When an Al atom (in C4H13AlNO; bonded to H, O and N, and to 3 O of the surface) of the adsorbed product of the step O-AlH2(NEtMe2)* + H2O → O-AlH(OH)(NEtMe2)* + H2 (earlier: AlH3(NEtMe2) binds at O-H and loses H as H2) on hydroxylated α-Al2O3(0001), with 15.3 bridging OH per nm² (coverage 0.73 per nm²) is calculated with r2SCAN ΔSCF on r2SCAN+rVV10 geometries (remark: not checked against measurements; the product may have lower forms), the core-level Al 2p3/2 binding-energy shift (relative to Al bonded to 3 H and N in gaseous AlH3(NEtMe2)) is -1.04 eV, the initial-state part of the Al 2p3/2 shift (relative to Al bonded to 3 H and N in gaseous AlH3(NEtMe2)) is -0.15 eV and the final-state (screening) part of the Al 2p3/2 shift (relative to Al bonded to 3 H and N in gaseous AlH3(NEtMe2)) is -0.89 eV.
When a surface Al atom (bonded to 3 N, and to N of the adsorbate; 0.2 Å above the adsorbate-free surface's top heavy atom) beside the adsorbed product of the step SiH3(NiPr2) → SiH3* + NiPr2* on bare AlN(10-10) (coverage 1.08 per nm²) is calculated with PBEsol ΔSCF on r2SCAN+rVV10 geometries (remark: its lab check passed, but had no case like this; the product may have lower forms), the Al 2p3/2 BE shift from the substrate signal is 0.66 eV.
When an Al atom (in C4H10AlO; bonded to O and C, and to 2 N and 2 Ti of the surface) of the adsorbed product of the step AlMe2(OiPr) → AlMe(OiPr)* + Me* on bare TiN(100) (coverage 0.86 per nm²) is calculated with RPBE ΔSCF on r2SCAN+rVV10 geometries (remark: not checked against measurements; the program warned about the relaxation's electronic state; the product may have lower forms), the core-level Al 2p3/2 binding-energy shift (relative to Al bonded to O and 2 C in gaseous AlMe2(OiPr), after adding the adsorbate-free surface's work function) is -2.66 eV.
We ran HSE06 ΔSCF on r2SCAN+rVV10 geometries on an Al atom (in C2H6Al; bonded to 2 C, and to O of the surface) of reacted AlMe3 (split into C2H7AlO (with OH from the slab, with no bond to the surface) and CH3 (on Si)) on (OH + H)/Si0.5Ge0.5(100) (Si–OH and Ge–H on each dimer, alternate sides of the row) (surface coverage 0.82 nm⁻²) (remark: not checked against measurements; one random arrangement of the alloy; other products may be lower) and found that its E_B(Al 2p3/2) − E_B(Al 2p3/2, Al bonded to 3 C in gaseous AlMe3) is -1.48 eV.
We ran HSE06 ΔSCF on r2SCAN+rVV10 geometries on an Al atom (in C4H10AlO; bonded to O and C, and to 2 O of the surface) of the adsorbed product of the step O-H* + AlMe2(OiPr) → O-AlMe(OiPr)* + CH4 on hydroxylated anatase TiO2(001), with 4.7 terminal OH per nm² (coverage 0.78 per nm²) (remark: not checked against measurements; the real surface's full reconstruction is left out; the product may have lower forms) and found that its Al 2p3/2 BE shift from Al coordinated to O and 2 C in dimethylaluminum isopropoxide (DMAI) vapor is -0.69 eV.
When an Al atom (in CH2AlCl; bonded to C and Cl, and to C of the surface) of reacted AlMe2Cl (split into CH2AlCl (on C), CH3 (on C) and H (on C)) on diamond(100)-2×1, clean, symmetric-dimer model (surface coverage 0.99 nm⁻²) is calculated with PBEsol ΔSCF on r2SCAN+rVV10 geometries (remark: not checked against measurements; other products may be lower), the Al 2p3/2 XPS chemical shift vs. gas-phase Al(CH3)2Cl (its Al bonded to 2 C and Cl) is -0.72 eV.
When an Al atom (in C4H10AlO; bonded to O and C, and to 2 W of the surface) of the adsorbed product of the step AlMe2(OiPr) → AlMe(OiPr)* + Me* on bare W(110) (coverage 0.88 per nm²) is calculated with r2SCAN ΔSCF on r2SCAN+rVV10 geometries (remark: not checked against measurements; the product may have lower forms), the core-level Al 2p3/2 binding-energy shift (relative to Al bonded to O and 2 C in gaseous AlMe2(OiPr), after adding the adsorbate-free surface's work function) is -1.85 eV, the initial-state part of the Al 2p3/2 shift (relative to Al bonded to O and 2 C in gaseous AlMe2(OiPr), after adding the adsorbate-free surface's work function) is 1.40 eV and the final-state (screening) part of the Al 2p3/2 shift (relative to Al bonded to O and 2 C in gaseous AlMe2(OiPr), after adding the adsorbate-free surface's work function) is -3.25 eV.
We ran HSE06 ΔSCF on r2SCAN+rVV10 geometries on an Al atom (in C4H10AlO; bonded to O and C, and to 2 O of the surface) of the adsorbed product of the step O-H* + AlMe2(OiPr) → O-AlMe(OiPr)* + CH4 on am-Ta2O5 with a surface OH concentration of 4.7 per nm² (surface coverage 0.79 nm⁻²) (remark: not checked against measurements; one small patch, and a learned potential made the glass; the surface is metastable, as it has a lower form; the product may have lower forms) and found that its Al 2p3/2 BE shift from Al coordinated to O and 2 C in dimethylaluminum isopropoxide (DMAI) vapor is -1.23 eV.
When an Al atom (in C2H6AlO; bonded to O and C, and to 2 O of the surface) of the adsorbed product of the step O-AlEt2* + H2O → O-AlEt(OH)* + C2H6 (earlier: AlEt3 monomer binds at O-H and loses Et as C2H6) on hydroxylated hexagonal La2O3(0001), with 10.0 OH per nm² (coverage 0.83 per nm²) is calculated with HSE06 ΔSCF on r2SCAN+rVV10 geometries (remark: not checked against measurements; one of several forms of this termination; the surface is metastable, as it has a lower form; the product may have lower forms; a little less sure, as it converged slowly), the Al 2p3/2 core-level shift (CLS) referenced to Al with 3 bonded C neighbors in the isolated AlEt3 molecule is -1.99 eV.
When an Al atom (in C2H6Al; bonded to 2 C, and to 2 O of the surface) of reacted AlMe3 (split into C2H6Al (on O) and CH3 (on Zn)) on hydroxylated w-ZnO(0001) with a bridging OH coverage of 5.6 nm⁻² (surface coverage 0.92 nm⁻²) is calculated with HSE06 ΔSCF on r2SCAN+rVV10 geometries (remark: not checked against measurements; the slab has an unscreened polarization field; other products may be lower), the E_B(Al 2p3/2) − E_B(Al 2p3/2, Al bonded to 3 C in gaseous AlMe3) is -3.30 eV.
When an Al atom (bonded to 3 C, and to F of the surface) of intact adsorbed AlMe3 on β-Si3N4(0001) carrying 6.0 F nm⁻² and 6.0 NH nm⁻² (surface coverage 0.67 nm⁻²) is calculated with HSE06 ΔSCF on r2SCAN+rVV10 geometries (remark: not checked against measurements; at best metastable, as a reacted form is lower), the E_B(Al 2p3/2) − E_B(Al 2p3/2, Al bonded to 3 C in gaseous AlMe3) is -1.44 eV.
When an Al atom (in C4H10AlO; bonded to O and C, and to 2 O of the surface) of reacted AlMe2(OiPr) (split into C4H10AlO (on Cu and O) and CH3 (on O)) on pristine Cu2O(111) (surface coverage 0.81 nm⁻²) is calculated with PBEsol ΔSCF on r2SCAN+rVV10 geometries (remark: not checked against measurements; another termination may be more stable; the surface is metastable, as it has a lower form; includes a rearrangement of the slab; other products may be lower), the Al 2p3/2 BE shift from Al coordinated to O and 2 C in dimethylaluminum isopropoxide (DMAI) vapor is -1.03 eV.